Computed values

Compound; Space group; Case; Method; Result
trigonal MoN2Ti; P-3m1; (10-10) slab, film 7.4 angstroms in thickness; SevenNet-l3i5 (machine-learned potential); surface energy γ 1.56 J m-2
orthorhombic As2Ga3P; Imm2; (100) slab, film 5.9 angstroms in thickness; revPBE+D3(BJ); E_vac − E_VBM 5.03 eV
tetragonal ordered InTe0.5Se0.5; P4/mmm; -; SevenNet-0 (machine-learned potential); bulk modulus 43 GPa
rhombohedral CdPbTe2; R-3m; bismuth dopant on a lead site, site fraction 1/7; GGA-PBE; electronic density of states near the Fermi level (within about 0.4 eV) 0.155 states/eV per atom
trigonal S5SeZn6; P3m1; neutral sulfur vacancy (site 2 of 5), 36 atoms per supercell, pure elements as reference; PET-MAD-S 1.6+D3(BJ) (machine-learned potential); energy of formation 4.25 eV
cubic ordered Al0.25In0.75P; P-43m; -; r²SCAN; "theoretical density 4.236 g/cm^3; average nearest-neighbour interatomic distance 2.451 Å; cell parameter a 5.791 Å; average nearest-neighbor distance around Al (CN = 4) 2.392 Å; average nearest-neighbor distance around In (CN = 4) 2.548 Å"
monoclinic AlAsGa2InP3; Pm; -; GW (G0W0 from PBE); theoretical VBM–CBM gap 1.66 eV
karrooite (MgTi2O5); Cmcm; (001) surface, 5.0 Å film; GGA-PBEsol; E_vac − E_VBM 5.99 eV